{"formula": "Ag4SiO4", "sg": "P42/n", "case": "Cr substituting for Si, 1 in 4", "xc": "DFT-r2SCAN", "total magnetic moment per cell [Bohr magnetons]": 2, "largest on-site spin moment [Bohr magnetons]": 1.534}
{"formula": "Pd4AuSn", "sg": "C2/m", "xc": "r2SCAN+D3(BJ)-ATM", "volume per atom [Å³/atom]": 16}